{"formula": "ZrTa3C4", "sg": "No. 139", "case": "neutral carbon vacancy (V_C) (next to 5 Ta and 1 Zr), pure-element reservoirs, 40-atom supercell", "xc": "r2SCAN", "defect formation enthalpy ΔH_f [eV]": 0.73}
{"formula": "BaMg6Ga4", "sg": "No. 187", "case": "neutral magnesium vacancy (V_Mg) (12-fold site), pure-element reservoirs, 33-atom supercell", "xc": "MACE-MPA-0 (machine-learned potential)", "defect formation enthalpy ΔH_f [eV]": 0.63}
{"formula": "Nb6WAl", "sg": "No. 200", "case": "neutral aluminum on the tungsten site (Al_W), pure-element reservoirs, 32-atom supercell", "xc": "MACE-MPA-0 (machine-learned potential)", "defect formation enthalpy ΔH_f [eV]": -0.69}
{"formula": "Ca4In3", "sg": "No. 148", "case": "neutral calcium vacancy (V_Ca) (next to 2 Ca and 6 In), supercell size: 28 atoms, chemical potential limit: In-rich", "xc": "PET-MAD-S 1.6 (machine-learned potential)", "defect formation enthalpy ΔH_f [eV]": -0.36}
{"formula": "MgSc2Ge2", "sg": "No. 127", "case": "neutral magnesium vacancy (V_Mg), pure-element reservoirs, 30-atom supercell", "xc": "r2SCAN+SOC", "remark": "doubtful: it includes the strain energy of another functional's geometry", "defect formation enthalpy ΔH_f [eV]": 1.90}
{"formula": "TaMo3Se4Te4", "sg": "No. 1", "case": "neutral tellurium on the selenium site (Te_Se) (site 2 of 4), pure-element reservoirs, 24-atom supercell", "xc": "PET-OMat-S (machine-learned potential)", "remark": "doubtful: it includes the strain energy of another functional's geometry", "defect formation enthalpy ΔH_f [eV]": 0.90}
{"formula": "La2CuZn4Ga3", "sg": "No. 115", "case": "neutral hydrogen interstitial (H_i), pure-element reservoirs, 30-atom supercell", "xc": "PBEsol", "defect formation enthalpy ΔH_f [eV]": -0.55}
{"formula": "Nb2Cr3Al", "sg": "No. 166", "case": "neutral aluminum on the chromium site (Al_Cr), pure-element reservoirs, 24-atom supercell", "xc": "r2SCAN+rVV10", "defect formation enthalpy ΔH_f [eV]": -0.28}
{"formula": "Ca5Zn2Sb", "sg": "No. 69", "case": "neutral calcium vacancy (V_Ca) (14-fold site), pure-element reservoirs, 32-atom supercell", "xc": "LDA", "remark": "doubtful: it includes the strain energy of another functional's geometry", "defect formation enthalpy ΔH_f [eV]": 1.05}
{"formula": "Li10N3Br", "sg": "P-6m2", "case": "neutral Li vacancy (12-fold site), 28-atom cell, from the pure elements", "xc": "HSE06", "defect formation enthalpy ΔH_f [eV]": 2.84}
{"formula": "Sc5Ga2Te", "sg": "No. 69", "case": "neutral tellurium vacancy (V_Te), pure-element reservoirs, 32-atom supercell", "xc": "PBEsol", "defect formation enthalpy ΔH_f [eV]": 4.15}
{"formula": "BaMg4Ge3", "sg": "No. 123", "case": "neutral interstitial germanium (Ge_i), pure-element reservoirs, 32-atom supercell", "xc": "LDA", "remark": "doubtful: it includes the strain energy of another functional's geometry", "defect formation enthalpy ΔH_f [eV]": 0.75}